DFT results

Calculations on a surface As atom (bonded to 3 Ga, and to Mg of the adsorbate; 0.2 Å below the adsorbate-free surface's top heavy atom) beside intact adsorbed MgCp2 on bare GaAs(110) (coverage 0.74 per nm²) with r²SCAN ΔSCF on r²SCAN+rVV10 geometries (remark: its lab check passed, but had no case like this; partly dissociated, with a bond stretched by over 18%; its calibration, in a metal, may not carry over) yield an As 3d5/2 core-level binding energy (CLBE, from the surface's pre-adsorption vacuum level, aligned to one measured peak) of 45.51 eV.